Computed values

With HSE06 hybrid DFT, we obtain for a neutral Al interstitial in In2GaAlP4 [Pc] (32-atom cell, from the pure elements) (remark: doubtful: it includes the strain energy of another functional's geometry) a formation energy of 3.3 eV.
Calculations on neutral interstitial silicon in Hf₂ZrPd₄Si₄ [C2/m] (vs. pure elements, 33 atoms/cell) with MACE-MPA-0 (machine-learned potential) yield a formation energy of 2.5 eV.
With HSE06 hybrid DFT, we obtain for neutral antimony on the palladium site (site 3 of 3) in La₂Pd₄Sb₃As [P-4m2] (vs. pure elements, 30 atoms/cell) (remark: doubtful: it includes the strain energy of another functional's geometry) a formation energy of 3.3 eV.
Calculations on a neutral tantalum vacancy defect (site 1 of 2) in Ta₃WMo₄ [P4/mmm] (vs. pure elements, 32 atoms/cell) with r2SCAN-L (remark: doubtful: it includes the strain energy of another functional's geometry) yield a formation energy of 4.8 eV.
With DFT (PBEsol), we obtain for a neutral silicon vacancy defect (8-fold site) in BaPd₆Si₄ [P-6m2] (vs. pure elements, 33 atoms/cell) a formation energy of 1.4 eV.
Calculations on a neutral sulfur vacancy defect (site 4 of 4) in Pt₂S₂SeTe [P3m1] (vs. pure elements, 36 atoms/cell) with HSE06+D3(BJ) (remark: doubtful: it includes the strain energy of another functional's geometry) yield a formation energy of 1.8 eV.
Calculations on a neutral Si vacancy in SrPd2GaSi [P4/nmm] (40-atom cell, from the pure elements) with MACE-MPA-0 (machine-learned potential) yield a formation energy of 1.4 eV.
Calculations on neutral interstitial carbon in Ge₆C [R3m] (C-rich environment, 42 atoms per supercell) with optB88-vdW (remark: doubtful: it includes the strain energy of another functional's geometry) yield a formation energy of 1.3 eV.